HfZrTiN3 [P3m1, trigonal], Zr(Ti)[0], (0001) biaxial strain ε = +1.5%, 24-atom cell, relative to the pure elements; PBEsol; defect formation enthalpy ΔH_f: -0.07 eV
Pb4SnS2Te3 [C2/m, monoclinic], Sn(Te)[0] (site 1 of 2), relative to the pure elements, supercell of 30 atoms; PBEsol (remark: doubtful: the cell's symmetry or starting geometry may have kept it from a lower structure); defect formation enthalpy ΔH_f: 1.93 eV
FeSi-type PtAl, Al(Pt)[0], 32-atom supercell, Al-rich conditions; MACE-MPA-0 (machine-learned potential); defect formation enthalpy ΔH_f: 0.07 eV
4H-Ge [P63/mmc, hexagonal], V(Ge)[0] (site 1 of 2), relative to the pure elements, supercell of 32 atoms; SevenNet-0 (machine-learned potential); defect formation enthalpy ΔH_f: 1.07 eV
ordered ZnSe0.5Te0.5 [P3m1, trigonal], V(Zn)[0] (next to 3 Se and 1 Te), relative to the pure elements, supercell of 36 atoms; MACE-MPA-0 (machine-learned potential); defect formation enthalpy ΔH_f: 1.91 eV
ordered Ge1.5Si1.5N4 [P-6, hexagonal], Si(Ge)[0], relative to the pure elements, supercell of 28 atoms; PBE+D3(BJ) (remark: doubtful: it includes the strain energy of another functional's geometry); defect formation enthalpy ΔH_f: -2.32 eV
Sn3SiC4 [P-43m], neutral H interstitial, 32-atom cell, from the pure elements; MACE-MPA-0 (machine-learned potential); defect formation enthalpy ΔH_f: 0.71 eV
Sn2Si7C [P1, triclinic], C(Sn)[0] (site 1 of 2), relative to the pure elements, supercell of 30 atoms; r²SCAN (remark: doubtful: it includes the strain energy of another functional's geometry); defect formation enthalpy ΔH_f: 0.58 eV